Relaxed structures from a DFT study of Ir on Al's site in GaAlSb2 (P-4m2)

They can include metastable forms and reference structures, such as a clean host or a free molecule. Learned potentials proposed many of the starting structures, and made any amorphous part.

A periodic cell (Al11Ga12IrSb24, charge -3, net moment 1 μB), relaxed in HSE06:
48
Lattice="-4.3383 -8.6766 -6.1288 4.3383 -8.6766 6.1288 -8.6766 4.3383 6.1288" pbc="T T T"
Al -6.462 -6.525 -3.118
Al -2.153 -10.731 -2.998
Sb -2.188 -12.982 -1.555
Sb -2.138 -8.483 -1.574
Sb -2.146 -4.528 -1.576
Sb -6.466 -8.647 -1.488
Sb -6.436 -4.382 -1.533
Ga -0.022 -17.294 0.019
Ga -0.039 -13.098 0.018
Ga -4.237 -8.697 0.013
Ga -0.056 -8.709 0.012
Ga -8.67 -8.646 0.01
Ga -8.596 -4.282 0.018
Ga -4.24 -4.311 0.003
Ga -0.065 -4.277 0.015
Sb 0.025 -10.903 1.518
Sb -4.333 -6.498 1.539
Sb 0.038 -6.494 1.503
Sb 0.084 -15.197 1.58
Sb -4.334 -10.876 1.568
Sb -8.667 -6.48 1.553
Sb -8.707 -2.18 1.597
Sb -4.296 -2.137 1.562
Sb 0.041 -2.11 1.555
Al -2.134 -6.494 3.041
Ir -10.827 -2.168 2.986
Al -6.503 -2.143 3.041
Al 2.152 -10.962 3.117
Al -6.5 -10.872 3.109
Al -2.128 -10.89 3.072
Al -6.49 -6.511 3.098
Al 2.161 -6.504 3.075
Al -2.127 -2.121 3.092
Sb -6.488 -13.039 4.644
Sb -6.504 -8.688 4.63
Sb -2.141 -8.672 4.56
Sb 2.175 -8.713 4.565
Sb -6.527 -4.316 4.609
Sb -2.175 -4.33 4.603
Sb -6.527 0.004 4.628
Ga -4.29 -8.755 6.146
Ga 0.017 -8.678 6.12
Ga -4.36 -4.356 6.145
Ga -0.002 -4.346 6.142
Sb -4.362 -6.544 7.661
Sb -0.02 -6.519 7.665
Sb -4.327 -2.166 7.667
Al -2.193 -6.511 9.208

A periodic cell (Al11Ga12IrSb24, net moment 2 μB), relaxed in HSE06:
48
Lattice="-4.3383 -8.6766 -6.1288 4.3383 -8.6766 6.1288 -8.6766 4.3383 6.1288" pbc="T T T"
Al -6.486 -6.505 -3.067
Sb -2.174 -12.987 -1.533
Sb -6.508 -8.666 -1.526
Sb -2.171 -8.562 -1.543
Sb -2.182 -4.459 -1.541
Sb -6.505 -4.335 -1.525
Ga -4.333 -8.671 0.006
Ga -0.014 -8.672 0.003
Ga -8.684 -4.321 -0.004
Ga -4.336 -4.345 0.008
Ga -0.011 -4.342 -0.008
Sb -4.334 -10.851 1.526
Sb -0.002 -10.866 1.521
Sb -8.679 -6.492 1.52
Sb -4.35 -6.508 1.545
Sb 0.003 -6.505 1.541
Sb -4.343 -2.16 1.528
Sb -0.015 -2.154 1.523
Sb 0.078 -15.177 1.586
Sb -8.746 -2.17 1.583
Al -10.85 -6.453 3.041
Al -2.164 -10.851 3.064
Al -6.503 -10.843 3.064
Al -6.52 -6.497 3.074
Al -2.172 -6.499 3.067
Ir -10.841 -2.169 3.06
Al -6.523 -2.168 3.06
Al -2.177 -2.157 3.071
Sb -6.508 -13.019 4.59
Sb -6.505 -8.675 4.595
Sb -2.167 -8.68 4.59
Sb 2.179 -8.704 4.599
Sb -6.52 -4.33 4.604
Sb -2.176 -4.332 4.598
Sb -6.513 0.004 4.594
Ga -8.666 -13.002 6.13
Ga -8.672 -8.688 6.122
Ga -4.337 -8.697 6.125
Ga 0.004 -8.681 6.122
Ga -4.348 -4.334 6.132
Ga -0.005 -4.339 6.128
Ga -4.345 0.002 6.126
Sb -4.33 -6.521 7.648
Sb 0.019 -6.513 7.651
Sb -4.336 -2.167 7.661
Al -6.502 -6.565 9.171
Al -2.159 -6.514 9.183
Al -6.507 -2.166 9.191

A periodic cell (Al11Ga12IrSb24, charge -2), relaxed in HSE06:
48
Lattice="-4.3383 -8.6766 -6.1288 4.3383 -8.6766 6.1288 -8.6766 4.3383 6.1288" pbc="T T T"
Al -6.486 -6.524 -3.11
Sb -2.184 -12.938 -1.57
Sb -6.469 -8.648 -1.492
Sb -2.114 -8.412 -1.537
Sb -2.191 -4.602 -1.526
Sb -6.448 -4.379 -1.539
Ga 0.006 -17.296 0.017
Ga -0.041 -13.065 0
Ga -4.332 -13.01 0.005
Ga -8.675 -8.659 0.005
Ga -4.249 -8.665 0.015
Ga -0.019 -8.683 0.034
Ga -8.606 -4.303 -0.006
Ga -4.288 -4.318 0.036
Ga -0.056 -4.322 0.009
Sb 0.02 -10.89 1.515
Sb -8.656 -6.483 1.54
Sb 0.042 -6.498 1.55
Sb 0.035 -2.125 1.525
Sb 0.047 -15.166 1.574
Sb -4.323 -10.859 1.551
Sb -4.344 -6.495 1.565
Sb -8.693 -2.207 1.586
Sb -4.289 -2.136 1.567
Ir -10.838 -2.164 2.957
Al -6.496 -2.154 3.041
Al 2.161 -11.018 3.093
Al -6.495 -10.863 3.088
Al -2.131 -10.879 3.074
Al -6.501 -6.511 3.113
Al -2.144 -6.497 3.065
Al 2.178 -6.508 3.099
Al -10.824 -6.34 3.089
Al -2.117 -2.13 3.09
Sb -6.483 -13.032 4.626
Sb 2.2 -8.752 4.575
Sb -6.51 -8.696 4.63
Sb -2.145 -8.679 4.58
Sb -6.517 -4.315 4.614
Sb -2.171 -4.327 4.61
Sb -6.527 -0.002 4.619
Ga -4.306 -8.759 6.143
Ga 0.028 -8.684 6.118
Ga -4.355 -4.355 6.148
Sb -4.355 -6.556 7.657
Sb -0.018 -6.514 7.654
Sb -4.332 -2.168 7.668
Al -2.187 -6.516 9.202

A periodic cell (Al11Ga12IrSb24, charge -1, net moment 3 μB), relaxed in HSE06:
48
Lattice="-4.3383 -8.6766 -6.1288 4.3383 -8.6766 6.1288 -8.6766 4.3383 6.1288" pbc="T T T"
Al -2.175 -10.83 -3.056
Al -6.472 -6.504 -3.083
Ir -2.163 -6.503 -3.04
Sb -2.177 -8.622 -1.579
Sb -2.166 -4.391 -1.575
Sb -2.167 -13.012 -1.529
Sb -6.499 -8.663 -1.528
Sb -6.505 -4.345 -1.526
Ga -0.004 -17.323 0.015
Ga -0.001 -13.053 0.02
Ga -8.679 -8.666 -0.005
Ga -4.31 -8.687 -0.008
Ga -0.041 -8.69 -0.021
Ga -8.672 -4.306 0.022
Ga -4.308 -4.329 -0.02
Ga -0.035 -4.32 -0.013
Sb -4.34 -10.856 1.535
Sb 0.003 -10.86 1.518
Sb -8.681 -6.5 1.528
Sb -4.342 -6.503 1.511
Sb 0.002 -6.508 1.504
Sb -4.343 -2.167 1.534
Sb 0.002 -2.151 1.524
Sb 0.095 -15.193 1.585
Sb -8.754 -2.164 1.583
Al -2.166 -6.504 3.048
Al -2.159 -10.856 3.068
Al 2.163 -10.861 3.071
Al -6.509 -10.848 3.078
Al -6.505 -6.503 3.066
Al 2.157 -6.505 3.06
Al -6.533 -2.162 3.054
Al -2.166 -2.154 3.067
Sb -6.506 -13.018 4.61
Sb -6.509 -8.672 4.605
Sb -2.168 -8.672 4.588
Sb 2.168 -8.68 4.596
Sb -6.518 -4.33 4.599
Sb -2.175 -4.337 4.591
Sb -6.521 0.001 4.602
Ga -4.333 -8.706 6.145
Ga -0.002 -8.68 6.128
Ga -4.347 -4.341 6.131
Ga -0.003 -4.342 6.128
Sb -4.342 -6.516 7.655
Sb 0.004 -6.511 7.657
Sb -4.34 -2.164 7.655
Al -2.17 -6.505 9.199

A periodic cell (Al11Ga12IrSb24, charge +2), relaxed in DD-RSH-CAM:
48
Lattice="-4.3383 -8.6766 -6.1288 4.3383 -8.6766 6.1288 -8.6766 4.3383 6.1288" pbc="T T T"
Al -6.464 -6.485 -3.005
Ir -2.151 -6.505 -2.962
Sb -2.185 -8.678 -1.608
Sb -2.196 -4.346 -1.597
Sb -2.141 -13.025 -1.495
Sb -6.514 -8.677 -1.545
Sb -6.54 -4.293 -1.504
Ga -4.328 -13.008 0
Ga -4.364 -8.655 -0.011
Ga -12.959 -4.36 0.001
Ga -8.738 -4.357 0.006
Ga -4.368 -4.351 -0.004
Sb -4.307 -10.836 1.509
Sb -0.007 -10.827 1.537
Sb -8.67 -6.518 1.517
Sb -4.324 -6.507 1.53
Sb -0.011 -6.519 1.544
Sb -4.377 -2.17 1.528
Sb -0.047 -2.187 1.512
Sb 0.17 -15.176 1.637
Sb -8.828 -2.155 1.605
Al -6.489 -10.819 3.03
Al -10.857 -6.569 2.988
Al -6.505 -6.49 3.047
Al -2.171 -10.817 3.076
Al -2.174 -6.502 3.083
Al -6.55 -2.183 3.095
Al -2.204 -2.174 3.066
Sb -6.503 -12.991 4.556
Sb -6.487 -8.667 4.569
Sb -2.17 -8.674 4.626
Sb 2.185 -8.658 4.648
Sb -6.491 -4.349 4.599
Sb -2.153 -4.333 4.593
Sb -6.5 0.007 4.582
Ga 0.001 -8.673 6.147
Ga -8.61 -8.642 6.131
Ga -4.363 -8.637 6.128
Ga -8.671 -4.316 6.09
Ga -4.314 -4.32 6.121
Ga -8.67 -0.042 6.089
Ga -4.34 -0.019 6.12
Sb -4.289 -6.49 7.663
Sb 0.07 -6.497 7.66
Sb -4.334 -2.169 7.661
Al -6.477 -6.44 9.133
Al -2.111 -6.509 9.184
Al -6.499 -2.166 9.178

A periodic cell (Al11Ga12IrSb24, charge +1, net moment 1 μB), relaxed in DD-RSH-CAM:
48
Lattice="-4.3383 -8.6766 -6.1288 4.3383 -8.6766 6.1288 -8.6766 4.3383 6.1288" pbc="T T T"
Ga -4.321 -8.649 -6.096
Al -6.577 -6.481 -3.025
Sb -6.518 -8.672 -1.551
Sb -2.173 -8.599 -1.638
Sb -2.193 -4.42 -1.628
Sb -2.155 -13.001 -1.508
Sb -6.555 -4.298 -1.509
Ga -4.345 -12.999 -0.004
Ga 0.023 -13.006 0.033
Ga -4.341 -8.643 -0.04
Ga -4.352 -4.358 -0.036
Ga -8.715 -4.322 0.058
Sb -4.33 -10.822 1.504
Sb -0.036 -10.817 1.521
Sb -8.649 -6.518 1.536
Sb -4.34 -6.502 1.523
Sb -0.017 -6.512 1.54
Sb -4.302 -2.178 1.502
Sb -0.014 -2.18 1.489
Sb 0.024 -15.166 1.686
Sb -8.694 -2.162 1.682
Al -10.845 -6.521 2.999
Ir -10.842 -2.163 3.041
Al -6.492 -10.821 3.063
Al -2.192 -10.816 3.075
Al -6.494 -6.506 3.084
Al -2.184 -6.505 3.075
Al 2.163 -6.5 3.058
Al -6.432 -2.182 3.086
Al -2.156 -2.17 3.056
Sb -6.505 -12.977 4.614
Sb -6.499 -8.678 4.623
Sb -2.191 -8.669 4.627
Sb 2.169 -8.668 4.633
Sb -6.481 -4.342 4.609
Sb -2.168 -4.331 4.587
Sb -6.492 0 4.592
Ga -0.013 -8.666 6.141
Ga -8.689 -4.304 6.077
Ga -4.317 -4.329 6.144
Ga -8.691 -0.04 6.07
Ga -4.332 -0.014 6.135
Ga -4.357 -8.676 6.187
Sb -4.326 -6.496 7.687
Sb -0.028 -6.488 7.659
Sb -4.335 -2.166 7.679
Al -6.524 -6.479 9.15
Al -2.167 -6.489 9.228

A periodic cell (Al11Ga12IrSb24), relaxed in DD-RSH-CAM:
48
Lattice="-4.3383 -8.6766 -6.1288 4.3383 -8.6766 6.1288 -8.6766 4.3383 6.1288" pbc="T T T"
Ga -4.343 -8.621 -6.066
Al -6.705 -6.486 -3.02
Sb -2.159 -8.489 -1.717
Sb -2.189 -4.541 -1.711
Sb -6.515 -8.68 -1.552
Sb -2.155 -12.99 -1.518
Sb -6.564 -4.305 -1.507
Ga -4.295 -8.636 -0.082
Ga -4.313 -4.387 -0.087
Ga -8.657 -8.694 0.021
Ga -0.002 -13.049 0.068
Ga -8.69 -4.288 0.113
Sb -4.341 -10.811 1.492
Sb -0.052 -10.818 1.498
Sb -4.346 -6.51 1.516
Sb -0.008 -6.519 1.525
Sb -4.214 -2.2 1.455
Sb 0.029 -2.194 1.461
Sb -8.627 -6.523 1.553
Sb -0.132 -15.175 1.739
Sb -8.551 -2.17 1.768
Ir -10.853 -2.17 2.821
Al 2.119 -10.872 3.033
Al -10.828 -6.48 3.014
Al -2.102 -2.17 3.037
Al -6.485 -10.831 3.085
Al -2.2 -10.827 3.066
Al -6.476 -6.526 3.114
Al -2.181 -6.515 3.06
Al 2.156 -6.505 3.065
Al -6.289 -2.189 3.082
Sb -2.207 -8.676 4.62
Sb 2.169 -8.691 4.617
Sb -6.466 -4.341 4.616
Sb -2.172 -4.336 4.574
Sb -6.477 -0.017 4.6
Sb -6.498 -12.977 4.661
Sb -6.499 -8.697 4.664
Ga -8.716 -4.303 6.043
Ga -8.722 -0.057 6.03
Ga -0.018 -8.671 6.123
Ga -0.013 -4.322 6.117
Ga -4.342 -8.725 6.238
Ga -4.311 -4.343 6.158
Sb -0.117 -6.493 7.646
Sb -4.355 -6.508 7.701
Sb -4.33 -2.174 7.693
Al -2.215 -6.485 9.261

A periodic cell (Al11Ga12IrSb24, charge -1, net moment 1 μB), relaxed in DD-RSH-CAM:
48
Lattice="-4.3383 -8.6766 -6.1288 4.3383 -8.6766 6.1288 -8.6766 4.3383 6.1288" pbc="T T T"
Al -6.621 -6.497 -3.059
Sb -2.183 -12.952 -1.555
Sb -2.158 -8.439 -1.605
Sb -2.177 -4.568 -1.645
Sb -6.5 -8.66 -1.526
Sb -6.53 -4.331 -1.517
Ga -0.047 -4.36 -0.052
Ga -0.014 -17.292 0.043
Ga -0.038 -13.043 0.024
Ga -8.669 -8.661 0.02
Ga -4.287 -8.662 -0.024
Ga -0.042 -8.664 -0.022
Ga -4.3 -4.37 -0.046
Ga -8.665 -4.271 0.08
Sb -4.347 -10.838 1.533
Sb -0.022 -10.849 1.513
Sb -4.356 -6.505 1.543
Sb 0.013 -6.503 1.535
Sb -4.251 -2.18 1.495
Sb 0.023 -2.158 1.493
Sb -0.087 -15.147 1.642
Sb -8.654 -6.489 1.561
Sb -8.618 -2.135 1.685
Ir -10.872 -2.174 2.869
Al 2.136 -10.938 3.06
Al -6.5 -10.837 3.098
Al -2.175 -10.847 3.069
Al -6.496 -6.509 3.118
Al -2.167 -6.493 3.054
Al 2.16 -6.496 3.081
Al -10.843 -6.392 3.062
Al -6.385 -2.167 3.057
Al -2.12 -2.148 3.061
Sb -2.176 -8.664 4.582
Sb 2.176 -8.713 4.59
Sb -6.5 -4.318 4.617
Sb -2.181 -4.325 4.589
Sb -6.496 -0.002 4.604
Sb -6.498 -12.995 4.65
Sb -6.508 -8.684 4.65
Ga -0.004 -8.675 6.117
Ga -0.011 -4.324 6.125
Ga -4.314 -8.72 6.18
Ga -4.34 -4.332 6.156
Sb -4.36 -6.515 7.679
Sb -0.085 -6.502 7.652
Sb -4.336 -2.155 7.688
Al -2.212 -6.489 9.235

A periodic cell (Al11Ga12IrSb24, charge -2, net moment 2 μB), relaxed in DD-RSH-CAM:
48
Lattice="-4.3383 -8.6766 -6.1288 4.3383 -8.6766 6.1288 -8.6766 4.3383 6.1288" pbc="T T T"
Al -6.586 -6.507 -3.082
Al -2.161 -10.784 -3.026
Sb -2.156 -8.509 -1.66
Sb -2.16 -4.506 -1.66
Sb -2.177 -12.999 -1.546
Sb -6.493 -8.661 -1.522
Sb -6.501 -4.352 -1.53
Ga -4.261 -4.338 -0.057
Ga -0.033 -17.302 0.039
Ga -0.034 -13.077 0.045
Ga -8.671 -8.661 0.011
Ga -4.255 -8.678 -0.043
Ga -0.073 -8.693 -0.043
Ga -0.075 -4.32 -0.04
Ga -8.639 -4.281 0.064
Sb -0.01 -10.861 1.517
Sb -4.349 -10.843 1.536
Sb -4.344 -6.503 1.514
Sb 0.008 -6.508 1.496
Sb -4.263 -2.172 1.517
Sb 0.043 -2.154 1.519
Sb -0.05 -15.194 1.624
Sb -8.664 -6.5 1.559
Sb -8.625 -2.168 1.656
Ir -10.854 -2.167 2.883
Al -2.159 -6.503 3.037
Al -6.504 -10.851 3.101
Al -2.167 -10.863 3.065
Al 2.125 -10.905 3.103
Al -6.487 -6.516 3.095
Al 2.149 -6.503 3.062
Al -6.412 -2.158 3.057
Al -2.115 -2.142 3.062
Sb -6.509 -8.686 4.644
Sb -2.177 -8.669 4.574
Sb 2.159 -8.688 4.577
Sb -6.51 -4.325 4.603
Sb -2.179 -4.332 4.581
Sb -6.515 -0.001 4.613
Sb -6.502 -13.008 4.653
Ga -0.008 -8.676 6.12
Ga -4.346 -4.351 6.145
Ga -0.011 -4.336 6.128
Ga -4.314 -8.736 6.187
Sb -4.38 -6.521 7.683
Sb -0.084 -6.508 7.66
Sb -4.335 -2.166 7.674
Al -2.222 -6.494 9.232

A periodic cell (Al11Ga12IrSb24, charge -4), relaxed in DD-RSH-CAM:
48
Lattice="-4.3383 -8.6766 -6.1288 4.3383 -8.6766 6.1288 -8.6766 4.3383 6.1288" pbc="T T T"
Al -6.435 -6.525 -3.164
Al -2.2 -10.775 -2.983
Sb -2.229 -13.019 -1.578
Sb -2.167 -8.536 -1.622
Sb -2.15 -4.478 -1.641
Sb -6.444 -4.393 -1.566
Sb -6.485 -8.632 -1.508
Ga -0.072 -13.148 0.002
Ga -4.244 -8.72 -0.011
Ga -0.101 -8.743 -0.02
Ga -8.691 -8.623 -0.002
Ga -8.601 -4.254 0.02
Ga -4.231 -4.295 -0.04
Ga -0.105 -4.234 -0.008
Sb 0.011 -6.487 1.429
Sb -0.004 -10.936 1.5
Sb -4.347 -6.496 1.497
Sb 0.153 -15.217 1.59
Sb -4.37 -10.889 1.57
Sb -8.711 -6.466 1.561
Sb -8.789 -2.165 1.619
Sb -4.336 -2.13 1.558
Sb 0.011 -2.086 1.56
Al -2.148 -10.899 3.05
Al -2.141 -6.488 2.994
Al 2.12 -6.501 3.022
Ir -10.836 -2.175 3.041
Al -6.554 -2.126 3.017
Al -6.528 -10.876 3.117
Al 2.097 -10.918 3.119
Al -6.506 -6.51 3.066
Al -2.161 -2.108 3.078
Sb -2.161 -8.664 4.511
Sb 2.111 -8.68 4.522
Sb -6.518 -13.044 4.649
Sb -6.522 -8.675 4.616
Sb -6.559 -4.309 4.576
Sb -2.202 -4.33 4.572
Sb -6.556 0.015 4.61
Ga -4.296 -8.761 6.144
Ga -0.023 -8.667 6.107
Ga 4.254 -8.596 6.129
Ga -4.391 -4.36 6.126
Ga -0.034 -4.361 6.134
Sb -4.412 -6.538 7.663
Sb -0.045 -6.523 7.678
Sb -4.341 -2.16 7.651
Al -2.23 -6.497 9.197

A periodic cell (Al11Ga12IrSb24, charge -3, net moment 1 μB), relaxed in DD-RSH-CAM:
48
Lattice="-4.3383 -8.6766 -6.1288 4.3383 -8.6766 6.1288 -8.6766 4.3383 6.1288" pbc="T T T"
Al -6.463 -6.526 -3.122
Al -2.152 -10.725 -2.991
Sb -2.188 -12.98 -1.564
Sb -2.137 -8.476 -1.578
Sb -2.145 -4.536 -1.579
Sb -6.465 -8.645 -1.492
Sb -6.435 -4.385 -1.54
Ga -0.025 -17.294 0.018
Ga -0.041 -13.1 0.016
Ga -4.234 -8.7 0.013
Ga -0.057 -8.712 0.012
Ga -8.67 -8.645 0.01
Ga -8.593 -4.281 0.018
Ga -4.238 -4.308 0.003
Ga -0.066 -4.272 0.016
Sb 0.026 -10.905 1.525
Sb -4.334 -6.498 1.542
Sb 0.038 -6.494 1.504
Sb 0.085 -15.198 1.585
Sb -4.336 -10.875 1.575
Sb -8.669 -6.479 1.56
Sb -8.706 -2.18 1.604
Sb -4.294 -2.137 1.57
Sb 0.045 -2.108 1.563
Al -2.133 -6.492 3.038
Ir -10.826 -2.168 2.978
Al -6.501 -2.141 3.04
Al 2.149 -10.968 3.124
Al -6.502 -10.873 3.113
Al -2.129 -10.89 3.072
Al -6.49 -6.511 3.097
Al 2.162 -6.504 3.073
Al -2.124 -2.121 3.093
Sb -6.487 -13.043 4.642
Sb -6.503 -8.687 4.627
Sb -2.142 -8.671 4.552
Sb 2.175 -8.715 4.555
Sb -6.528 -4.314 4.602
Sb -2.175 -4.329 4.597
Sb -6.529 0.004 4.624
Ga -4.287 -8.756 6.148
Ga 0.017 -8.678 6.119
Ga -4.361 -4.357 6.145
Ga -0.001 -4.346 6.142
Sb -4.369 -6.545 7.668
Sb -0.023 -6.52 7.673
Sb -4.325 -2.166 7.672
Al -2.197 -6.512 9.207

A periodic cell (Al11Ga12IrSb24, net moment 2 μB), relaxed in DD-RSH-CAM:
48
Lattice="-4.3383 -8.6766 -6.1288 4.3383 -8.6766 6.1288 -8.6766 4.3383 6.1288" pbc="T T T"
Al -6.487 -6.505 -3.078
Sb -2.169 -12.977 -1.544
Sb -6.506 -8.662 -1.536
Sb -2.173 -8.549 -1.535
Sb -2.184 -4.467 -1.535
Sb -6.51 -4.34 -1.536
Ga -4.338 -8.669 0.01
Ga -0.008 -8.667 0.001
Ga -8.68 -4.321 0
Ga -4.344 -4.343 0.007
Ga -0.007 -4.348 -0.009
Sb -4.331 -10.853 1.532
Sb -0.003 -10.86 1.52
Sb -8.676 -6.496 1.527
Sb -4.352 -6.504 1.547
Sb 0.005 -6.506 1.549
Sb -4.336 -2.163 1.538
Sb -0.012 -2.154 1.52
Sb 0.078 -15.179 1.589
Sb -8.747 -2.167 1.582
Al -10.85 -6.437 3.042
Al -6.505 -10.842 3.061
Al -2.161 -10.849 3.067
Al -6.518 -6.5 3.078
Al -2.173 -6.499 3.067
Al 2.17 -6.507 3.071
Ir -10.841 -2.168 3.06
Al -6.526 -2.17 3.051
Al -2.17 -2.16 3.073
Sb -6.504 -13.014 4.587
Sb -6.51 -8.679 4.593
Sb -2.166 -8.675 4.587
Sb 2.178 -8.715 4.592
Sb -6.514 -4.328 4.597
Sb -2.174 -4.335 4.596
Sb -6.512 -0.001 4.587
Ga -8.665 -12.998 6.128
Ga -8.676 -8.692 6.126
Ga -4.337 -8.698 6.124
Ga 0.004 -8.684 6.123
Ga -4.346 -4.337 6.133
Ga 0 -4.337 6.125
Ga -4.344 0.003 6.124
Sb -4.331 -6.524 7.653
Sb 0.009 -6.512 7.653
Sb -4.342 -2.165 7.663
Al -6.505 -6.58 9.171
Al -2.162 -6.511 9.188

A periodic cell (Al11Ga12IrSb24, charge -2), relaxed in DD-RSH-CAM:
48
Lattice="-4.3383 -8.6766 -6.1288 4.3383 -8.6766 6.1288 -8.6766 4.3383 6.1288" pbc="T T T"
Al -6.486 -6.526 -3.114
Sb -2.185 -12.933 -1.58
Sb -6.469 -8.648 -1.498
Sb -2.113 -8.403 -1.541
Sb -2.191 -4.61 -1.528
Sb -6.446 -4.381 -1.546
Ga 0.003 -17.294 0.016
Ga -0.045 -13.069 -0.002
Ga -4.331 -13.011 0.005
Ga -8.675 -8.658 0.005
Ga -4.248 -8.666 0.015
Ga -0.02 -8.685 0.035
Ga -8.603 -4.3 -0.006
Ga -4.288 -4.316 0.037
Ga -0.056 -4.319 0.009
Sb 0.021 -10.893 1.52
Sb -8.657 -6.481 1.546
Sb 0.038 -2.123 1.531
Sb 0.049 -15.167 1.582
Sb -4.324 -10.859 1.557
Sb -4.345 -6.496 1.569
Sb 0.043 -6.498 1.553
Sb -8.696 -2.207 1.595
Sb -4.286 -2.134 1.574
Ir -10.838 -2.163 2.955
Al -6.496 -2.153 3.039
Al 2.159 -11.027 3.097
Al -6.496 -10.863 3.09
Al -2.131 -10.878 3.073
Al -6.502 -6.511 3.114
Al -2.144 -6.495 3.064
Al 2.178 -6.508 3.1
Al -10.823 -6.33 3.092
Al -2.115 -2.13 3.091
Sb -6.482 -13.034 4.622
Sb 2.2 -8.757 4.565
Sb -6.509 -8.696 4.627
Sb -2.146 -8.677 4.572
Sb -6.518 -4.313 4.608
Sb -2.171 -4.327 4.604
Sb -6.528 -0.002 4.613
Ga -4.304 -8.762 6.144
Ga 0.029 -8.684 6.116
Ga -4.356 -4.356 6.149
Sb -4.359 -6.557 7.663
Sb -0.021 -6.516 7.66
Sb -4.332 -2.168 7.674
Al -2.19 -6.516 9.2

A periodic cell (Al11Ga12IrSb24, charge -1, net moment 3 μB), relaxed in DD-RSH-CAM:
48
Lattice="-4.3383 -8.6766 -6.1288 4.3383 -8.6766 6.1288 -8.6766 4.3383 6.1288" pbc="T T T"
Al -2.174 -10.832 -3.054
Al -6.472 -6.504 -3.087
Ir -2.162 -6.503 -3.036
Sb -2.177 -8.628 -1.583
Sb -2.166 -4.385 -1.578
Sb -2.167 -13.014 -1.536
Sb -6.499 -8.661 -1.534
Sb -6.505 -4.347 -1.533
Ga -0.006 -17.323 0.015
Ga -0.002 -13.055 0.02
Ga -8.678 -8.666 -0.005
Ga -4.31 -8.689 -0.008
Ga -0.042 -8.692 -0.021
Ga -8.669 -4.305 0.022
Ga -4.308 -4.327 -0.019
Ga -0.034 -4.318 -0.013
Sb -4.341 -10.856 1.542
Sb 0.003 -10.861 1.524
Sb -8.681 -6.5 1.534
Sb -4.342 -6.503 1.516
Sb 0.002 -6.508 1.508
Sb -4.342 -2.167 1.541
Sb 0.003 -2.151 1.531
Sb 0.094 -15.194 1.589
Sb -8.753 -2.164 1.589
Al -2.166 -6.503 3.047
Al -2.159 -10.856 3.068
Al 2.162 -10.859 3.072
Al -6.509 -10.848 3.08
Al -6.505 -6.503 3.066
Al 2.157 -6.505 3.058
Al -6.533 -2.162 3.051
Al -2.165 -2.153 3.067
Sb -6.506 -13.019 4.605
Sb -6.509 -8.671 4.6
Sb -2.168 -8.671 4.581
Sb 2.168 -8.678 4.589
Sb -6.519 -4.329 4.593
Sb -2.174 -4.336 4.585
Sb -6.52 0 4.596
Ga -4.331 -8.707 6.145
Ga -0.002 -8.68 6.128
Ga -4.346 -4.341 6.131
Ga -0.003 -4.343 6.129
Sb -4.343 -6.516 7.661
Sb 0.002 -6.511 7.663
Sb -4.339 -2.164 7.66
Al -2.171 -6.506 9.199
